polar orthorhombic (space group No. 29) HfO2 co-substituted with Y (6.25% of cation sites) and Sc (6.25% of cation sites) plus compensating O-site vacancies (3.12% of O sites), fully relaxed, single Hf28Y2Sc2O62 SQS by GGA-PBEsol (remark: not checked against measurements) -> lattice constant a 5.229 Å, unit-cell dimension along the b axis 5.032 Å, unit-cell parameter c 5.082 Å